a mean-field microkinetic model on r2SCAN+rVV10//rev-vdW-DF2 (worse than guessing on published processes) gives thermal ALD of Ir on Ir(211) from Ir(CH2CHCHCH2)Cp, then O2, then H2 (doses: 10 Pa for 2 s then 100 Pa for 10 s then 100 Pa for 10 s, with 5 s purges) (remark: this model missed its lab check; every site acts as a step edge in the model; the precursor already loosens a ligand as it lands; the model has no sink for the precursor's carbon, so any that stays limits growth; no growth of Ir; that may be false, as this functional puts deposition too far uphill) a net Ir growth per cycle (100 °C) of 0.024 atoms/nm².